DFT results

Crystal, Symmetry, Theory, Result
tetragonal sodium copper hydride (NaCuH₂), I4̄2d, HSE06 hybrid DFT, calculated band gap 2.70 eV
orthorhombic intermetallic Re₂Os₂Pt, Cmcm, r2SCAN meta-GGA, D_calc 21.86 g/cm^3; formation energy with respect to competing phases 12 meV/atom; cohesive energy (E_coh) 7.54 eV per atom; electronic DOS g(EF) 0.46 per eV per atom